compound, symmetry, case, method, remark, result
alpha-Al₂O₃, -, "Y_Al-Cl_O, in its lowest form at each charge", r2SCAN meta-GGA, not checked against measurements, "relaxation volume (charge +2, Fermi level at the valence band top) 24.9 Å³; relaxation volume (charge +2, Fermi level at the conduction band bottom) 40.8 Å³"
alpha-GaN, -, "Mg_Ga-Be_Ga, charge -1, spin 1/2, about C1 symmetry, nucleus: Mg with 4 N at 2.01 to 2.21 Å, part of the defect, 2.21 Å from the atom with the most spin", DD-PBE0 on HSE06 geometries, -, quadrupole coupling eQVzz/h of ²⁵Mg 15.2 MHz; net spin on the atom (in its Voronoi cell) 0.030 electrons
amorphous In-Zn mixed oxide with a molar In-to-Zn ratio of 1:2, -, "O atom (bonded to 1 In and 4 Zn; to 1 In and 3 Zn without the defect; 3.80 Å from the defect) at an O vacancy (charge +2; the missing O was bonded to 2 In and 2 Zn; nearest metals In at 2.4 Å, Zn at 2.5 Å, Zn at 2.7 Å, In at 2.8 Å and Zn at 2.9 Å)", LAK on r2SCAN geometries, such values missed their lab check; a learned potential made the glass; includes a lasting rearrangement of the glass, quadrupole coupling C_Q of ¹⁷O -2.18 MHz
bixbyite In2O3, Ia-3, "Zn on In's site next to a vacancy of In, on the In site with 6 O neighbours at a mean 2.18 Å and the In site with 6 O neighbours at a mean 2.19 Å, net spin 3 μB at charge +1 and 2 μB at charge 0", DD-r2SCAN, "the same atoms are lower as another defect; the spin is unsure; the carrier changes its orbital on the way; the host also self-traps holes; from an extrapolated curve; such barriers missed their lab check, and real ones can be far lower", classical capture barrier from the configuration-coordinate curves (hole capture at charge 0) 0.02 eV
6-atom Mn cluster on a free-standing MoS₂ monolayer with 1/16 of the top-layer S atoms removed, -, "lowest form found, unreacted with the surface", rev-vdW-DF2, the same calculation in r2SCAN+rVV10 missed its lab check; each separated part has a vacancy of its own, binding energy per atom against isolated adatoms (positive if bound) -0.87 eV; energy to split into adsorbed clusters of 4 and 2 atoms -0.26 eV
wurtzite BeO, P63mc, "interstitial H, net spin 0 μB at charge +1 and 1 μB at charge 0, in a metastable form at charge +1", HSE06 hybrid DFT, one charge is never the lowest (negative U); one vibration describes it poorly; such values missed their lab check, "Huang Rhys factor (charge +1, from the geometry of charge 0) 20; effective phonon energy (charge +1, along the +1/0 configuration coordinate) 209 meV; effective phonon energy (charge 0, along the +1/0 configuration coordinate) 107 meV; emission width at 0 K (hole capture at charge 0) 0.78 eV"
amorphous Ga-Zn oxide (Ga:Zn = 1:1), -, "O atom (bonded to 2 Ga and 1 Zn; 3.77 Å from the defect) at an O vacancy holding two H (charge +2; as one H on metal and a hydroxyl; the missing O was bonded to 2 Ga and 1 Zn; nearest metals Ga at 1.5 Å, Zn at 2.4 Å, Ga at 2.5 Å, Zn at 3.1 Å and Zn at 3.3 Å)", r2SCAN meta-GGA, "not checked against measurements; a learned potential made the glass; without the cell's charged background, about 0.2 eV higher per unit of positive charge; with the core hole its sign may differ", initial-state O 1s binding-energy shift (relative to its element's mean in the defect-free film) 0.21 eV; initial-state O 1s binding-energy shift (relative to the same atom without the defect) -0.07 eV
Pd, Fm-3m, "interstitial Br, under 1 bar of Br2, if no compound forms", PBEsol on rescaled r2SCAN geometries, "not checked against measurements; run without spin, though r2SCAN would give the crystal moments; the small cell strains the interstitial, raising its energy", log10 of the solubility in Br atoms per host atom (100 °C) -62.2; log10 of the solubility in Br atoms per host atom (400 °C) -36.7; log10 of the solubility in Br atoms per host atom (800 °C) -24.9